Calculated properties

PET-MAD-S 1.6 (machine-learned potential) gives orthorhombic CGeSi4Sn2 [Cmm2] a polycrystalline P-wave velocity of 5.786 km/s, a vt (polycrystal) of 3.222 km/s and a Debye temperature from elastic wave velocities of 389.6 K.